{"formula": "zinc-blende SiGe", "sg": "No. 216", "case": "Mn replacing Si (Mn_Si), an ordered alloy, net spin 4 μB at charge -1 and 5 μB at charge -2", "xc": "r2SCAN", "mass-weighted displacement ΔQ between charge states -1 and -2 [amu^½ Å]": 1.76, "maximum atomic displacement between charge states -1 and -2 [Å]": 0.07}